First-principles data

Crystal, Space group, Case, Functional, Result
Pr2MgO4, "I4/mmm, no. 139", -, r²SCAN, ρ_calc 6.13 g cm⁻³
LiIn2Al2Sb3Te2, I-4m2, -, r2SCAN+rVV10, total magnetic moment per atom 0.0 μ_B/atom
SrTaO3, Pnma, (101) surface, r²SCAN, vacuum work function 2.8 eV
Ti2VO6, "P42/mnm, no. 136", element: O, r2SCAN+U, O vacancy formation energy E_vac at the surface 1.77 eV